formula & space group & case & functional & remark & A$_{iso}$(⁴⁷Ti) [MHz] & anisotropic HFCC b(⁴⁷Ti) in A∥ = A$_{iso}$ + 2b [MHz] & ⁴⁷Ti quadrupolar coupling constant [MHz] & Voronoi spin population of the atom [electrons] \\
\hline
anatase TiO2 & I41/amd & N on O's site, charge +2, spin 1/2, about Cs symmetry, nucleus: Ti with 5 O at 1.84 to 2.09 Å and 1 N at 1.97 Å, 1.97 Å from the atom with the most spin & PBEsol on HSE06 geometries & this charge is never the stable one & 3.70 & 0.22 & 30.9 & -0.012 \\